First-principles data

- Ag2GaGeTe4 [I-4, tetragonal], neutral gallium vacancy defect, 32-atom simulation cell: PBEsol DOS within ~0.4 eV of EF 0.273 states/eV per atom
- Zn4SSe3 [P3m1, trigonal]: r2SCAN+D3(BJ)-ATM cell volume per atom 22 Å³ per atom
- (1 1 1)-oriented Ti6Al2C surface [Fm-3m, cubic], film thickness 4.7 Å: r²SCAN (remark: doubtful) electron work function 4.1 eV
- Ti5Rh3 [Im-3m, cubic], neutral rhodium antisite on the titanium site (next to 8 Ti), 32-atom simulation cell: OFR2 DOS within ~0.4 eV of EF 1.031 states/eV per atom
- CaNi3Si2 [P6/mmm, hexagonal], germanium replacing silicon, substituted fraction x = 1/12: HSE06 substitutional energy 0.4 eV
- L21 MnFe2Si: r²SCAN total magnetic moment per atom 0.8 μB per atom; vs measured: saturation moment per atom = 0.44 μB (L2_1)
- RbEuS2O8 [C2/c]: r²SCAN maximum atom-resolved spin moment 6.074 Bohr magnetons
- BeSiSb2 [I-42d]: TASK electron effective mass m* 0.31 m0
- AgAu3Al4O8 [Imm2, orthorhombic]: revTPSS (remark: doubtful: it includes the strain energy of another functional's geometry) ΔH_mix relative to AgAlO2 (P63/mmc) and AuAlO2 (P63/mmc) -7.458 meV/atom
- BaPt2Cd4 [P42/mnm], Ag substituting for Cd, 1 in 16: HISS DOS within ~0.4 eV of EF 0.277 states/eV per atom
- B19 MoRh: r²SCAN cell volume per atom 14 Å³ per atom
- Nb2VMo [Fm-3m, cubic]: SevenNet-0 (machine-learned potential) bulk elastic modulus 203 GPa
- LaSc3Zn4 [P4/mmm], Hf substituting for Sc (site 2 of 3), 1 in 12: r²SCAN DOS within ~0.4 eV of EF 0.833 states/eV per atom
- SrBeF4 [P21/c], Al substituting for Be, 1 in 8: r²SCAN total spin moment ms of the cell 1 Bohr magnetons, maximum atom-resolved spin moment 0.090 Bohr magnetons
- Rh4Co [C2/m, monoclinic]: PBEsol DOS within ~0.4 eV of EF 1.333 states/eV per atom, electron spin polarization in an energy window around EF -6.40 %, Hill shear modulus 162.6 GPa, isotropic Young's modulus in the Voigt–Reuss–Hill (VRH) scheme 408.3 GPa, maximum atom-resolved spin moment 1.708 Bohr magnetons, Poisson's ratio (Hill) 0.255
- Nb3SnS6 [P6322, hexagonal], neutral sulfur antisite on the tin site, 40-atom supercell, referenced to the pure elements: LDA (remark: doubtful: it includes the strain energy of another functional's geometry) defect formation energy 2.2 eV